Computed values

We ran r²SCAN on MoAlB MAB phase (010) and found that its surface energy is 1.96 J/m².
We ran r2SCAN+rVV10 on monoclinic Hg2Se (C2/c, #15) and found that its volume is 27.2 Å³ per atom.
When TiAu6 (P63/m) is calculated with r²SCAN, the magnetic moment is 0.00 μB per atom.
We ran r²SCAN on orthorhombic Tl2MoSe4 (Pma2, #28) and found that its calculated band gap is 0.00 eV.